Simulation summary

crystal  space group  system  functional  remark  result
tetragonal CdPdY2  P4/mmm, No. 123  -  PET-OMAD-S (machine-learned potential)  -  bulk modulus B0 75 GPa
tetragonal CuInSn2  P4/mmm, No. 123  -  PBEsol  -  elastic modulus C33 63.80 GPa; elastic modulus C44 11.42 GPa; polarization-averaged intraband plasma energy 9.205 eV; basal-plane Drude plasma energy ħω_p 9.272 eV; bare c-axis plasma frequency ωp,c 9.070 eV; direction-averaged resistivity scaling figure of merit (ρ0λ) 7.754 10⁻¹⁶ Ω m²
orthorhombic InN2Sc  Pmmm, No. 47  -  PBEsol  without LO-TO splitting  highest-frequency Γ mode without LO–TO splitting 604 cm^-1
orthorhombic Al3AuCaGe2La2  Amm2, No. 38  -  PET-OMat-S (machine-learned potential)  without LO-TO splitting  highest-frequency Γ mode without LO–TO splitting 267 cm^-1
delta-NW  -  (10-10) in-plane biaxial strain of +2%  SevenNet-0 (machine-learned potential)  -  E_strain 14.72 meV atom⁻¹; average in-plane stress (σxx + σyy)/2 (tensile > 0) 11.06 GPa
monoclinic AgGe2Li3O6  P2_1, No. 4  -  HSE06  -  volume per atom 12.0 Å³ per atom
tetragonal CuFrNaPo2  I-4m2, No. 119  -  r2SCAN  -  ΔEf -0.48 eV atom⁻¹
tetragonal KP3  I4/mcm, No. 140  lattice parameters set to RbP3 values  PBEsol  doubtful  ⟨ε∞⟩ 5.863; direction-averaged n(0) 2.421
cubic OTe3Zn4  P-43m, No. 215  (001) in-plane biaxial strain of +1.5%  r2SCAN+SOC  -  E_strain 2.276 meV atom⁻¹; average in-plane stress (σxx + σyy)/2 (tensile > 0) 1.048 GPa
tetragonal Ge2SiSn  P-4m2, No. 115  -  HSE06  -  calculated minimum direct energy gap 0.724 eV
monoclinic F6SeSr  C2/m, No. 12  -  SG4  -  calculated minimum direct energy gap 4.598 eV
hexagonal O2SnZn  P6_3mc, No. 186  -  SCAN+rVV10  -  ΔEf -1.28 eV atom⁻¹
BaNbSbO6  Cm  -  r2SCAN+D3(BJ)  doubtful  conduction-band effective mass 3.32 m_e
hexagonal GaHf2N  P6_3/mmc, No. 194  -  PBEsol  without LO-TO splitting  highest-frequency Γ mode without LO–TO splitting 549 cm^-1
trigonal Ca3Cd2  P-3m1, No. 164  -  PET-MAD-S 1.6 (machine-learned potential)  -  ΔEf -0.25 eV atom⁻¹
orthorhombic HgPd5  Cmmm, No. 65  -  r2SCAN+SOC  -  ΔEf -0.13 eV atom⁻¹